| Compound | System | Method | Result |
|---|---|---|---|
| Si(OCH3)3(OH) + H2O → Si(OCH3)2(OH)2 + CH3OH TS (protolysis, gas phase) | singlet PES | ωB97X-D3(BJ) | breaking silicon–oxygen bond distance 1.83 Å; Mayer bond order (MBO) of the Si–O bond being broken 0.71; breaking hydrogen–oxygen bond distance 1.31 Å; Mayer bond order (MBO) of the H–O bond being broken 0.37; length of the forming Si–O bond 1.90 Å; BO_Mayer(Si–O) of the forming bond 0.83 |
| the first transition state in the aqueous cleavage of the Si-O bond of SiF3-OSiH3 (a cluster model of SiO2) by H3PO4 | no further explicit waters, etchant at 1 mol/L, associative path; at this point: Si-O forms | B3LYP-D4/C-PCM | length of the Si–O bond to the leaving group 1.603 Å; imag. freq. (abs. value) 146 cm⁻¹; length of the forming Si–O bond 2.216 Å; angle between the incoming and leaving groups at the reaction center 83 degrees |
| intermediate in the aqueous cleavage of the Si-O bond of Si(OH)3-OAs(OH)2 (a cluster model of arsenic-doped oxide) by HO2⁻ (keeping its O-O bond) | 3 further explicit waters, etchant at 1 mol/L, associative path; at this point: adduct | B3LYP-D4/C-PCM | length of the Si–O bond to the leaving group 1.696 Å |
| first transition state in the aqueous cleavage of the Si-O bond of Si(OSiH3)3-OSiH3 (a cluster model of SiO2) by two HF | 3 further explicit waters, etchant at 1 mol/L, its parts already together, associative path; at this point: Si-F forms and H transfer | B3LYP-D4/C-PCM | length of the Si–O bond to the leaving group 1.705 Å; imag. freq. (abs. value) 164 cm⁻¹; length of the forming Si–F bond 2.119 Å; angle between the incoming and leaving groups at the reaction center 180 degrees |
| the third intermediate in the aqueous cleavage of the Si-O bond of Si(OH)3-OC2H5 (a cluster model of deposited SiO2) by water | 3 further explicit waters, in pure water, associative path; at this point: adduct | B3LYP-D4/C-PCM | length of the Si–O bond to the leaving group 2.016 Å |
| second transition state in the aqueous cleavage of the Si-O bond of Si(CH3)F2-OSiH3 (a cluster model of a low-k organosilicate) by water | 3 further explicit waters, in pure water, associative path; at this point: Si-O breaks and 3 H transfers | B3LYP-D4/C-PCM | length of the Si–O bond to the leaving group 1.811 Å; imag. freq. (abs. value) 603 cm⁻¹ |
| the fifth transition state in the aqueous cleavage of the Si-O bond of Si(OH)F2-OSi(OH)3 (a cluster model of SiO2) by H2F3⁻ | 3 further explicit waters, etchant at 1 mol/L, associative path; at this point: Si-O breaks and H transfer | B3LYP-D4/C-PCM | length of the Si–O bond to the leaving group 2.986 Å; imag. freq. (abs. value) 74 cm⁻¹ |
| intermediate of the gas-phase reaction Hf(CH3O)(MeCp)2(CH3) + SiH(NH2)3 → HfH(MeCp)2(CH3) + Si(NH2)3(OCH3) | singlet, with both the old and the new bonds; second reactant: a molecular model of a hydride on nitride; surface modeled: silicon nitride | ωB97X-D3(BJ) | Si–O distance (bond formed in the reaction) 1.88 Å; MBO(Si–O) for the bond formed during the reaction 0.53 |
| the transition state of the gas-phase protolysis Si(OCH3)4 + CH3SH → Si(OCH3)3(SCH3) + CH3OH | singlet path | ωB97X-D3(BJ) | breaking silicon–oxygen bond distance 1.79 Å; Mayer bond order (MBO) of the Si–O bond being broken 0.77; breaking hydrogen–sulfur bond distance 1.77 Å; Mayer bond order (MBO) of the H–S bond being broken 0.40; length of the forming Si–S bond 2.57 Å; BO_Mayer(Si–S) of the forming bond 0.61 |
| earliest intermediate in the hydrolysis under H3O⁺ acid of the Si-O bond joining Si(OH)2F to OSi(OH)3 (a SiO2 cluster model) in water | 2 further explicit waters, etchant at 1 mol/L, associative path; at this point: adduct | B3LYP-D4/C-PCM | length of the Si–O bond to the leaving group 1.647 Å |
| first transition state in the aqueous cleavage of the Si-O bond of SiH(SiH3)2-OH (a cluster model of silicon) by OH⁻ | 3 further explicit waters, etchant at 1 mol/L, associative path; at this point: Si-O forms | B3LYP-D4/C-PCM | length of the Si–O bond to the leaving group 1.677 Å; imag. freq. (abs. value) 82 cm⁻¹; length of the forming Si–O bond 2.826 Å; angle between the incoming and leaving groups at the reaction center 70 degrees |
| intermediate in the aqueous cleavage of the Si-O bond of Si(CF3)(OH)2-OSiH3 (a cluster model of a low-k film or a silane's monolayer) by F⁻ | 3 further explicit waters, etchant at 1 mol/L, associative path; at this point: adduct | B3LYP-D4/C-PCM | length of the Si–O bond to the leaving group 1.676 Å; internuclear separation R(Si–F) of the new bond 1.734 Å; bond angle between the newly attached and departing groups 91 degrees |